A C atom (in CH3ClSi; bonded to 3 H and Si) of reacted SiMeCl3 (split into CH3ClSi (on O and Ru) and 2 × Cl (on Ru)) on Ru(0001) slab with an ordered (2×2) overlayer of O adatoms in threefold hcp positions (¼ monolayer) (areal coverage of 0.99 per square nanometer) was studied in r²SCAN ΔSCF on r²SCAN+rVV10 geometries (remark: not checked against measurements; other products may be lower), where its core-level C 1s binding-energy shift (relative to C bonded to 3 H and Si in gaseous SiMeCl3, after adding the adsorbate-free surface's work function) equals -1.96 eV, its initial-state part of the C 1s shift (relative to C bonded to 3 H and Si in gaseous SiMeCl3, after adding the adsorbate-free surface's work function) equals 0.01 eV and its final-state (screening) part of the C 1s shift (relative to C bonded to 3 H and Si in gaseous SiMeCl3, after adding the adsorbate-free surface's work function) equals -1.97 eV.

Within HSE06 ΔSCF on r²SCAN+rVV10 geometries, a C atom (in CO; bonded to O, and to C and Si of the surface) of reacted CO (turned into C2H3O (with CH3 from the slab, on Si)) on amorphous SiO₂ terminated with 2.1 OSiMe3 and 2.1 OH per nm² (areal coverage of 0.69 per square nanometer) (remark: not checked against measurements; one small patch, and a learned potential made the glass; the surface is metastable, as it has a lower form; other products may be lower; less sure, as electrons probably drifted into a level that the hole pulls down) is found to have a C 1s XPS chemical shift referenced to the C atom bonded to O in the free CO molecule of -4.75 eV.

Within r²SCAN ΔSCF on r²SCAN+rVV10 geometries, a C atom (in C12H27HfO3; bonded to O and 3 C; one of 3 alike) of the adsorbed product of the step O-H* + Hf(OtBu)4 → O-Hf(OtBu)3* + tBuOH on surface-hydroxylated m-HfO₂(1̄11) (2.3 OH_t and 2.3 OH_br per nm²) (areal coverage of 0.76 per square nanometer) (remark: not checked against measurements; the product may have lower forms) is found to have a core-level C 1s binding-energy shift (relative to C bonded to O and 3 C in gaseous Hf(OtBu)4) of 0.08 eV.

Within HSE06 ΔSCF on r²SCAN+rVV10 geometries, a C atom (bonded to 3 H and C) of intact adsorbed EtOH on clean α-Al₂O₃(11̄02) (areal coverage of 0.82 per square nanometer) (remark: not checked against measurements) is found to have a C 1s core-level shift relative to C bonded to 3 H and C in gas-phase EtOH of -0.17 eV.

A C atom (bonded to 2 H, C and Ga; one of 2 alike) of intact adsorbed GaEt3 on bare β-Si3N4(0001) (coverage 0.67 per nm²) was studied in r²SCAN ΔSCF on r²SCAN+rVV10 geometries (remark: not checked against measurements; the surface is metastable, as it has a lower form; partly dissociated, with a bond stretched by over 18%; at best metastable, as a reacted form is lower), where its core-level C 1s binding-energy shift relative to C bonded to 2 H, C and Ga in gaseous GaEt3 equals 0.37 eV, its C 1s CLS initial-state part vs C with 2 H, C and Ga neighbours in gaseous TEGa equals 1.55 eV and its final-state (screening) part of the C 1s shift (relative to C bonded to 2 H, C and Ga in gaseous GaEt3) equals -1.18 eV.

Within r²SCAN ΔSCF, Mg on Si's site next to Ti on Si's site in 4H-SiC [P63mc] (4H polytype, charge -2, on the Si site with 4 C at 1.88 to 1.89 Å, atom: C with 2 Si at 1.80 to 1.81 Å, 1 Ti at 1.91 Å and 1 Mg at 2.09 Å, 1.9 Å from the defect) (remark: such values missed their lab check) is found to have a C 1s XPS chemical shift vs. the equivalent site in the defect-free crystal of -2.20 eV, a C 1s core-level binding energy shift relative to the average over C sites in the perfect crystal of -2.22 eV, a C 1s BE shift due to initial-state effects, relative to the same lattice site in the pristine bulk of -1.95 eV and a final-state contribution to the C 1s core-level shift relative to the same site in the perfect crystal of -0.25 eV.

Within RPBE ΔSCF on r²SCAN+rVV10 geometries, a C atom (in C2H6Ga; bonded to 3 H and Ga, and to Ta of the surface) of the adsorbed product of the step GaMe3 → GaMe2* + Me* on bare Ta(110) (coverage 0.81 per nm²) (remark: not checked against measurements; the product may have lower forms) is found to have a chemical shift ΔEb of the C 1s core level, vacuum-referenced by adding the adsorbate-free surface's work function, relative to C bound to 3 H and Ga in an isolated Ga(CH3)3 molecule of -1.22 eV.

Within r²SCAN ΔSCF on r²SCAN+rVV10 geometries, a C atom (in C6H18HfN3; bonded to 3 H and N; one of 6 alike) of the adsorbed product of the step O-H* + Hf(NMe2)4 → O-Hf(NMe2)3* + HNMe2 on Si₀.₅Ge₀.₅(100) surface with OH bound to the Si atom and H to the Ge atom of each dimer, on alternating sides of the row (areal coverage of 0.82 per square nanometer) (remark: not checked against measurements; one random arrangement of the alloy; the product may have lower forms) is found to have a core-level C 1s binding-energy shift relative to C bonded to 3 H and N in gaseous Hf(NMe2)4, a mean over 8 such atoms of -0.58 eV, a C 1s ΔEi, initial-state part, relative to C bonded to 3 H and N in gaseous Hf(NMe2)4, averaged over 8 such atoms of 0.27 eV and a screening contribution to the C 1s CLS relative to gas-phase TDMAHf (C bonded to 3 H and N, averaged over 8 such atoms) of -0.85 eV.

Within PBEsol ΔSCF on r²SCAN+rVV10 geometries, a C atom (in C6H15NSi; bonded to 3 H and C; one of 3 alike) of reacted SiH3(NiPr2) (split into C6H16NSi (on W) and H (on W)) on bare W(110) surface (areal coverage of 0.88 per square nanometer) (remark: not checked against measurements; other products may be lower; the hole is probably overscreened in this small cell; a charge-transfer final state, so the main line may lie higher) is found to have a work-function-corrected C 1s BE shift (adsorbate-free surface Φ added) relative to C bonded to 3 H and C in gas-phase SiH₃(NiPr₂) of -0.25 eV.

A C atom (bonded to 1 C at 1.51 Å and 3 Si at 1.94 to 1.98 Å; bonded to the added C; 1.1 Å into the 4H-SiC from the interface) at interstitial C (charge +1; spin moment 1 μB; 0.9 Å into the 4H-SiC from the interface) in a stack of SiO₂/4H-SiC(11̄00) interface was studied in PBEsol ΔSCF on HSE06 geometries (remark: atoms' shifts narrowly missed their lab check; one small model of the interface; the mean of any spin-split line; includes a wider rearrangement of the stack; atoms move off their sites), where its C 1s core-level shift relative to the same atom in the defect-free structure equals 1.42 eV.

Within PBEsol ΔSCF on r²SCAN+rVV10 geometries, a C atom (bonded to H, O and 2 C) of intact adsorbed AlMe2(OiPr) on clean MgO(100) (areal coverage of 0.71 per square nanometer) (remark: not checked against measurements) is found to have a chemical shift of the C 1s binding energy against C with H, O and 2 C neighbours in a free dimethylaluminium isopropoxide (DMAI) molecule of -0.95 eV.

Within r²SCAN ΔSCF on r²SCAN+rVV10 geometries, a C atom (in CH3Al; bonded to 3 H and Al) of the adsorbed product of the step AlMe2* → AlMe* + Me* (earlier: AlMe3 monomer dissociates at its bond to Me) on bare Al(111) surface (areal coverage of 0.91 per square nanometer) (remark: not checked against measurements; the product may have lower forms) is found to have a C 1s CLS (reference: C bonded to 3 H and Al in TMAl gas, WF of the adsorbate-free surface added) of -1.69 eV, an initial-state part of the C 1s shift (relative to C bonded to 3 H and Al in gaseous AlMe3, after adding the adsorbate-free surface's work function) of 0.54 eV and a final-state (screening) part of the C 1s shift (relative to C bonded to 3 H and Al in gaseous AlMe3, after adding the adsorbate-free surface's work function) of -2.23 eV.

Within r²SCAN ΔSCF on r²SCAN+rVV10 geometries, a C atom (in C2H5; bonded to 2 H and C, and to 2 Cu of the surface) of the adsorbed product of the step ZnEt* → Zn* + Et* (earlier: ZnEt2 dissociates at its bond to Et) on bare Cu(111) surface (areal coverage of 1.14 per square nanometer) (remark: not checked against measurements; the product may have lower forms) is found to have a C 1s CLS (reference: C bonded to 3 H and C in gas-phase Et2Zn, work function φ of the adsorbate-free surface added) of -2.04 eV, an initial-state part of the C 1s shift (relative to C bonded to 3 H and C in gaseous ZnEt2, after adding the adsorbate-free surface's work function) of 1.64 eV and a final-state (screening) part of the C 1s shift (relative to C bonded to 3 H and C in gaseous ZnEt2, after adding the adsorbate-free surface's work function) of -3.68 eV.

A C atom (in C4H12NSi; bonded to 2 H, N and C; one of 2 alike) of the adsorbed product of the step O-H* + SiH2(NEt2)2 → O-SiH2(NEt2)* + HNEt2 on OH/H-terminated Ge(100)-(2×1) (one of each per dimer, all OH on the same side of the dimer row) (areal coverage of 0.78 per square nanometer) was studied in PBEsol ΔSCF on r²SCAN+rVV10 geometries (remark: not checked against measurements; the product may have lower forms), where its C 1s binding energy shift relative to the C bonded to 2 H, N and C in SiH2(NEt2)2 vapor equals -0.70 eV.

Within r²SCAN ΔSCF on r²SCAN+rVV10 geometries, a C atom (in CH3Zn; bonded to 3 H and Zn) of reacted ZnMe2 (split into CH3ClZn (with Cl from the slab, with no bond to the surface) and CH3 (on Si)) on Si(100)-(2×1), with one Cl on each dimer atom (coverage 0.85 per nm²) (remark: not checked against measurements; other products may be lower) is found to have a core-level C 1s binding-energy shift (relative to C bonded to 3 H and Zn in gaseous ZnMe2) of -0.40 eV, an initial-state part of the C 1s shift (relative to C bonded to 3 H and Zn in gaseous ZnMe2) of 0.92 eV and a final-state (screening) part of the C 1s shift (relative to C bonded to 3 H and Zn in gaseous ZnMe2) of -1.32 eV.

A C atom (bonded to H and 2 C, and to 3 Co of the surface; one of 2 alike) of intact adsorbed Mo(C6H6)2 on bare Co(0001) (coverage 1.19 per nm²) was studied in PBEsol ΔSCF on r²SCAN+rVV10 geometries (remark: not checked against measurements; partly dissociated, with a bond stretched by over 18%), where its core-level C 1s binding-energy shift (relative to C bonded to H, 2 C and Mo in gaseous Mo(C6H6)2, after adding the adsorbate-free surface's work function) equals -0.22 eV.

An As–C defect pair (As_B–C_As) in cubic BAs [F4̄3m, no. 216] (charge -1, atom: C with 3 B at 1.63 to 1.68 Å and 1 As at 2.16 Å, part of the defect) was studied in r²SCAN ΔSCF (remark: such values missed their lab check; one k-point can split like atoms by about 0.3 eV; less sure, as charge may have moved towards the hole), where its C 1s BE shift referenced to the carbon-on-arsenic defect with charge -1 equals -0.90 eV and its final-state component of the C 1s CLS (vs. C_As with q = -1) equals -0.65 eV.

A C atom (bonded to H and 2 N; C-N 1.33 to 1.34 Å) of intact adsorbed 1,2,4-triazole on hydroxyl-covered anatase TiO₂(001) with a terminal OH density of 4.7 × 10¹⁴ cm⁻² (areal coverage of 0.78 per square nanometer) was studied in r²SCAN ΔSCF on r²SCAN+rVV10 geometries (remark: not checked against measurements; the real surface's full reconstruction is left out), where its core-level C 1s binding-energy shift (relative to C bonded to H and 2 N in gaseous triazole, 1.32 and 1.36 Å from its heavy neighbours) equals -0.20 eV, its initial-state part of the C 1s shift (relative to C bonded to H and 2 N in gaseous triazole, 1.32 and 1.36 Å from its heavy neighbours) equals 1.26 eV and its final-state (screening) part of the C 1s shift (relative to C bonded to H and 2 N in gaseous triazole, 1.32 and 1.36 Å from its heavy neighbours) equals -1.46 eV.

Within PBEsol ΔSCF on r²SCAN+rVV10 geometries, a C atom (in C9H15Pt; bonded to H, 2 C and Pt; one of 3 alike) of the adsorbed product of the step Pt(MeCp)Me3 → C9H15Pt* + H* (Pt(MeCp)Me3 dissociates at a C-H bond of the ring's methyl) on Ir(111) slab with a p(2×2) array of O adatoms in threefold fcc positions (¼ monolayer) (areal coverage of 0.98 per square nanometer) (remark: not checked against measurements; the product may have lower forms) is found to have a core-level C 1s binding-energy shift (relative to C bonded to H, 2 C and Pt in gaseous Pt(MeCp)Me3, C-C 1.43 Å, C-Pt 2.33 Å, after adding the adsorbate-free surface's work function) of 0.25 eV.

A C–Cl defect pair (C_O–Cl_O) in monoclinic ZrO₂ (charge +3, on the O site with 3 Zr at 2.05 to 2.16 Å, atom: C with 2 O at 1.44 to 1.53 Å and 5 Zr at 2.44 to 2.83 Å, part of the defect) was studied in r²SCAN ΔSCF (remark: such values missed their lab check; less sure, as charge may have moved towards the hole), where its C 1s core-level binding energy shift relative to interstitial C in charge state +4 equals -6.11 eV and its final-state component of the C 1s CLS (vs. C_i with q = +4) equals -1.39 eV.